Calculated properties

## the aqueous cleavage of the Si-O bond of SiF3-OZr(OH)3 (a cluster model of a silicate of Zr) by acid hydrolysis with H3O⁺, 3 further explicit waters, etchant at 1 mol/L, associative path
ωB97M-V/SMD//B3LYP-D4 results
remark: this method missed its lab check; includes the metal's uptake of water; the metal may hold too few waters; forms with a further bridge, which can be much lower, were left out
product complex (PC) electronic energy relative to infinitely separated reactants: -123.7 kJ/mol

## titanium diboride in P6/mmm, vacancy-mediated osmium diffusion, Ti-site species + V_Ti pair, chemical-potential range cut off by elemental precipitation or spontaneous vacancies, stability against other compounds not imposed
r²SCAN results
remark: this method missed its lab check; may not be converged with the cell's size; diffusion in real samples may be far faster
activation energy for diffusion including vacancy formation in the titanium-rich limit: 10.15 eV
activation energy for diffusion including vacancy formation in the boron-rich limit: 6.79 eV

## unpassivated (10-10) face of wurtzite ZnO, ordered monolayer of the thiol C7H8S (R-SH → RS* + H*, R = benzyl, H* on a surface anion), surface density 2.39 molecules per nm², 2 in each cell
BEEF-vdW on rev-vdW-DF2 geometries results
remark: not checked against measurements
energy change per molecule on reaction of the gas with the uncoated surface (negative if energy is released): -2.07 eV

## single Ni interstitial in borosilicate glass containing four B per 15 Si atoms, q = 0, mean over supercells
r2SCAN+rVV10 on r2SCAN geometries results
remark: not checked against measurements; the glass is a bond-switching model
E_m (10 Å, from lowest-energy site): 1.17 eV

## the reaction AlH2(Me-amd)* → AlH(Me-amd)* + H* on Al/Ru-terminated RuAl(110), Me-amd: N,N'-dimethylacetamidinate
rev-vdW-DF2 results
remark: this method puts whole depositions too far uphill
surface reaction energy ΔE, each adsorbate in its own cell: 0.08 eV

## In-Ga-Zn oxide (amorphous, 3:2:1 metal atomic ratio), In atom (bonded to 6 O; 3.31 Å from the defect) at interstitial H (charge -1; as H on metal; nearest metals In at 1.8 Å, In at 1.9 Å, Zn at 3.0 Å, In at 3.2 Å and Ga at 3.2 Å)
LAK on r2SCAN geometries results
remark: such values missed their lab check, which had only other elements; a learned potential made the glass; usually not the lowest form at this charge; includes a lasting rearrangement of the glass; the sign means little, as η is near 1
¹¹⁵In C_Q: -298 MHz

## the gas-phase dissociation W(C2Me2)(CO)5⁺ → W(C2Me2)(CO)4 + CO⁺, C2Me2: 2-butyne
ωB97M-V//ωB97X-D3(BJ) results
remark: not checked against measurements
dissociation energy at 0 K: 8.00 eV

## electron-impact appearance of Cl⁺ from gaseous YCl3(py), with neutral YCl2(py) and 2 e⁻ as co-products, py: pyridine
PBE0-D3(BJ)//ωB97X-D3(BJ) results
remark: not checked against measurements
thermodynamic threshold (T = 0 K): 18.13 eV

## trinickel aluminide in Pm-3m, N_{i} diffusion, at 1 bar N2, assuming a dilute solution and no compound formation
r2SCAN + harmonic transition-state theory results
remark: not checked against measurements; run without spin, though r2SCAN would give the crystal moments
log₁₀[Φ/(atoms m⁻¹ s⁻¹)] at 400 °C: 3.1
log₁₀[Φ/(atoms m⁻¹ s⁻¹)] at 800 °C: 8.9

## Tm-doped tetragonal (P42/nmc) Hf0.5Zr0.5O2 with Tm on 12.5% of cation sites and compensating vacancies on 3.12% of O sites, σ = 0, single SQS configuration, Hf14Zr14Tm4O62
r2SCAN+rVV10 results
remark: not checked against measurements
smallest pseudocubic lattice constant: 5.102 angstrom
intermediate pseudocubic lattice parameter: 5.104 angstrom
longest pseudocubic lattice parameter: 5.137 angstrom

## Al on Ga's site near the interface of amorphous Al2O3 on amorphous InGaZnO4, 2.2 Å into the amorphous InGaZnO4 from interface 1, at a site bonded to 5 O
TASK results
remark: one site in one model; includes a wider rearrangement of the stack; involves a charge at which the stack's own anions bond to each other; the same calculation in HSE06 missed its lab check
(+2/0) charge transition level above the a-InGaZnO4 VBM: 0.34 eV

## Ga2O3 with an amorphous structure, O atom (neighbours Ga at 1.81 Å (which has 4 O), Ga at 1.92 Å (5 O), Ga at 2.09 Å (4 O); 2.53 Å from the defect) at an O vacancy with one H 3.0 Å away (charge -1; as H on metal; the missing O was bonded to 3 Ga; the metals nearest to the vacant site are Ga at 1.0 Å, Ga at 1.8 Å, Ga at 2.5 Å, Ga at 3.0 Å and Ga at 3.2 Å)
r2SCAN ΔSCF results
remark: not checked against measurements; a learned potential made the glass; metals trap two of the electrons; includes a lasting rearrangement of the glass; without the cell's charged background, about 0.2 eV higher per unit of positive charge
O 1s BE shift vs. mean O BE of the defect-free film: -1.15 eV

## the reaction CH3OH* → CH3O* + H* on Ru(10-15) precovered with 1.2 chd per nm², 1.69 nm² cell, chd: 1,3-cyclohexadiene
harmonic transition-state theory on RPBE//rev-vdW-DF2 results
remark: any barrier to entering the layer is left out
log10 of the reactive sticking coefficient at 300 °C, neglecting site blocking by the layer: -5.5

## h-BN in P63/mmc, C on N's site next to C on N's site, at the measured lattice, charge +1, spin 1/2, about C2v symmetry, nucleus: B with 1 N at 1.42 Å and 2 C at 1.51 Å, 1.51 Å from the atom with the most spin
HSE06 results
remark: in a test radical the isotropic part was over 25% off the all-electron value
¹¹B isotropic HFCC: -17.3 MHz
dipolar hyperfine coupling T of ¹¹B (A∥ = a_iso + 2T): 2.81 MHz

## the gas-phase oxidative addition NbHCp2 + SiH4 → NbH2(SiH3)Cp2
PW6B95-D3(BJ)//ωB97X-D3(BJ) results
remark: the same calculation in ωB97M-V missed its lab check on transition metals' reaction enthalpies
heat of reaction ΔH at 298 K: -130.3 kJ/mol

## amorphous-phase GeS2, reaction Ge-S + HBr → Ge-Br + H-S of one molecule with one Ge-S bond, reacted state of a reactive Ge–S bond of 2.14 Å, one chosen for a low product, attacked Ge bound to 3 S, leaving S bound to 2 Ge, angle 104° to the bond
r2SCAN+rVV10 results
remark: a learned potential made the glass; the molecule splits at another bond first; the attacked bond doesn't fully break
net charge on the attacked Ge by Bader partitioning: 1.41 e
Bader charge on the leaving S atom: -0.36 e
partial charge (Bader) on the molecule's Br: -0.38 e
partial charge (Bader) on the transferred H: 0.10 e

## amorphous InGa3Zn2O8 capped with amorphous HfO2, Hf atom (bonded to 5 O at 2.04 to 2.40 Å and 1 N at 2.04 Å; bonded to the added N; 2.4 Å into the amorphous HfO2 from the interface) at an O vacancy with added N (charge -1; 1.0 Å into the amorphous HfO2 from the interface) in a stack
PBEsol ΔSCF on HSE06 geometries results
remark: atoms' shifts narrowly missed their lab check; one small model of the interface; the frozen core made Hf's shifts 21% too large in test molecules
Hf 4f binding energy shift relative to the average inside the defect-free amorphous HfO2: -0.60 eV
initial-state (IS) core-level shift ΔE_IS of Hf 4f, with the mean binding energy inside the defect-free amorphous HfO2 taken as zero: -0.49 eV
core-hole relaxation contribution to the Hf 4f chemical shift vs. the defect-free a-HfO2 interior average: -0.11 eV

## amorphous In-Zn-O with In:Zn = 1:1, In atom (bonded to 5 O; to 6 O without the defect; 2.31 Å from the defect) at an O vacancy (charge 0; the missing O was bonded to 3 In; nearest metals In at 2.0 Å, In at 2.3 Å, In at 2.6 Å, Zn at 3.2 Å and Zn at 3.3 Å)
r²SCAN results
remark: such values missed their lab check, which had only other elements; a learned potential made the glass; it may ionize in a larger cell
¹¹⁵In C_Q: 233 MHz
quadrupole asymmetry parameter η: 0.78

## amorphous In-Zn-O with In:Zn = 5:1, In atom (bonded to 6 O; 3.24 Å from the defect) at an O vacancy holding one H (charge +1; as H on metal; the missing O was bonded to 1 In and 2 Zn; nearest metals Zn at 1.8 Å, Zn at 1.9 Å, In at 2.0 Å, In at 3.2 Å and In at 3.7 Å)
LAK on r2SCAN geometries results
remark: such values missed their lab check, which had only other elements; a learned potential made the glass
¹¹⁵In C_Q: -216 MHz

## m-hafnia, (W_{Hf} + V_{Hf}) complex, charge -1, spin 1/2, about C1 symmetry, nucleus: O with 3 Hf at 2.05 to 2.15 Å, 2.57 Å from the atom with the most spin
r2SCAN on HSE06 geometries results
remark: this charge is never the stable one
e²qQ/h for ¹⁷O: -1.07 MHz
spin-up minus spin-down electron count in the atom's Voronoi cell: 0.080 electrons

## the aqueous conversion of [Cr(CH3N5)(OH)2(H2O)3]⁺ (octahedral, quartet, ligand bound by 1 ring N, protonated at ring N) to [Cr(CH2N5)(OH)(H2O)4]⁺ (octahedral, quartet, ligand bound by 1 ring N), balanced by liquid water; ligand, in any protonation state: 5-aminotetrazolate
PBE0-D3(BJ)/SMD//B3LYP-D4 with no outer waters results
remark: not checked against measurements
ΔG°(25 °C): 12.6 kJ/mol

## short-circuited Mo(110)/Pca2_1-Hf0.5Zr0.5O2(001)/Mo(110) heterostructure, 8 cation planes thick, ordered alloy, bcc Mo strained to fit the film, abrupt single-domain model, polarization counted from cubic fluorite, with Hf in place of all the outermost cations at its top interface, polarized away from the top interface
LDA on r2SCAN+rVV10 geometries results
remark: not checked against measurements
out-of-plane E-field in the film (negative if depolarizing): 0.5 MV/cm

## a free-standing (101) film of 6 cation layers cut from anatase (I41/amd) TiO2, 2×1 cell, bare, doped with 2 La for Ti and 1 O vacancy per 39 Å² cell, dopants in the outermost cation layer
one-shot HSE06 on r2SCAN+rVV10 orbitals and geometries results
remark: not checked against measurements
solution energy (taking up hexagonal La2O3 and giving off rutile TiO2): 0.456 eV per La

## reaction [Ge(OH)5]⁻(aq) + C2H4O3(aq) ⇌ [Ge(C2H2O3)(OH)3]⁻(aq) + 2 H2O, ligand, in any protonation state: glycolate
ωB97M-V/C-PCM//B3LYP-D4 with no outer waters results
remark: not checked against measurements, and ωB97M-V/SMD's mean absolute error on binding constants is 9.3 log units
logarithm of the equilibrium constant (log_10 K) at 25 °C: 12.7

## fcc Ir Σ27 (1 -4 1)/(-11 -4 5) asymmetric grain boundary (θ = 35.4°) with interstitial C, site 1 of 148, sorted from most to least stable with an ML potential, 1.06 solute atoms nm⁻²
r²SCAN results
remark: not checked against measurements
segregation energy relative to the most stable bulk Ir site (negative = bound): -2.54 eV

## the gas-phase ligand exchange NiCl2 + In(CH3)3 → Ni(CH3)Cl + In(CH3)2Cl
collision-limit rate theory on ωB97M-V//ωB97X-D3(BJ) results
remark: not checked against measurements; no saddle was found, and the real rate may be far lower; the pair may be trapped as a complex
upper bound on log10(k_∞/cm³ molecule⁻¹ s⁻¹) at 100 °C: -9.6
upper bound on log10(k_∞/cm³ molecule⁻¹ s⁻¹) at 200 °C: -9.6
upper bound on log10(k_∞/cm³ molecule⁻¹ s⁻¹) at 300 °C: -9.5
upper bound on log10(k_∞/cm³ molecule⁻¹ s⁻¹) at 400 °C: -9.5

## Si0.5Ge0.5(100)-(2×1), with one H on each dimer atom, etch step (*Ge)2(*SiH)Ge• + SF4(g) → (*Ge)2(*SiH)GeF + SF3(g) (the dangling bond taking F from SF4), 1.22 nm² cell
transition-state theory on RPBE//r2SCAN+rVV10 results
remark: r2SCAN+rVV10 missed its lab check on barriers; one random arrangement of the alloy; semilocal DFT tends to lower or remove radicals' barriers
log10 reaction rate (s⁻¹ per free site, from gas, 1 Torr, 25 °C): -8.3
log10 reaction rate (s⁻¹ per free site, from gas, 1 Torr, 250 °C): -4.0
log10 reaction rate (s⁻¹ per free site, from gas, 1 Torr, 600 °C): -1.4

## amorphous In-Zn oxide (In:Zn = 1:5), O atom (bonded to 4 Zn at 1.99 to 2.20 Å), defect-free, quenched sample 5
r²SCAN results
remark: such values missed their lab check; a learned potential made the glass
¹⁷O C_Q: 2.63 MHz
quadrupole asymmetry parameter η: 0.26

## amorphous In-Ga-Zn oxide (In:Ga:Zn = 1:3:2), nearest metal to an H on metal at an O vacancy holding one H (charge +1)
HSE06 on r2SCAN geometries results
remark: such values missed their lab check; a learned potential made the glass
arithmetic mean of the unsigned ⁶⁷Zn quadrupole couplings C_Q (eQV_zz/h) at 4 such zinc sites: 21.5 MHz
min abs(C_Q) of ⁶⁷Zn over 4 sites where the atom is Zn: 18.8 MHz
highest absolute value of C_Q(⁶⁷Zn) across 4 Zn-occupied sites: 23.5 MHz
⁶⁷Zn NQCC (C_Q) magnitude scatter (1σ, N = 4 Zn sites): 2.1 MHz

## alpha-Al2O3 in R-3c, Si on Al's site next to Zn on Al's site, in its lowest form at each charge
HSE06 results
remark: the supercell may bias an open shell's anisotropy; not checked against measurements
rate of change of the formation energy with equibiaxial tensile strain in (001), charge +1, Fermi level at the top of the valence band: 42 meV/%
lowest slope of formation energy vs. tensile strain among defect orientations, uniaxial stress along [100], charge +1, Fermi level at the valence band maximum: -12 meV/%
upper limit over orientations of the formation energy vs. tensile strain slope, uniaxial stress along [100], charge +1, Fermi energy at the valence band edge: 38 meV/%

## Ga at the Mo(110)/Ru(0001) coincidence interface, one solute per 1.05 nm² of interface, lattice-matched at 15:16 surface cells with a 24.7° twist, mismatch strain of 3% and 0.9% taken up by Ru
r²SCAN results
remark: not checked against measurements; an idealized interface, with no sites tried inside the Ru
ΔE_seg^s, bulk Mo substitutional site → Mo fracture surface (negative if segregation is favored): -1.24 eV

## bare Si(111), with adatoms and rest atoms (2×2), C atom (in CH3; bonded to 3 H, and to Si of the surface; one of 2 alike) of reacted InMe3 (split into CH3In (on Si) and 2 × CH3 (on Si)), surface coverage 0.65 nm⁻²
HSE06 ΔSCF on r2SCAN+rVV10 geometries results
remark: its lab check passed, but had no case like this; the real surface's full reconstruction is left out; other products may be lower
C 1s binding energy (referenced to the vacuum level of the adsorbate-free surface, calibrated to one measured line): 288.63 eV